Calculated properties

tetragonal bismuth titanium niobate (space group I4mm) by r2SCAN (remark: has imaginary modes; without LO-TO splitting) → top zone-centre optical mode 816 1/cm
Rb5Au3O2 (space group Pbam) by r2SCAN+rVV10 (remark: without LO-TO splitting) → top zone-centre optical mode 568 1/cm
tetragonal magnesium zinc tin selenide MgZnSnSe$_{4}$ (space group I$\bar{4}$) by r2SCAN+rVV10 (remark: without LO-TO splitting) → top zone-centre optical mode 300 1/cm
cubic strontium ruthenium oxide Sr$_{2}$Ru$_{2}$O$_{7}$ (space group Fd$\bar{3}$m) by r2SCAN (remark: has imaginary modes; without LO-TO splitting) → top zone-centre optical mode 694 1/cm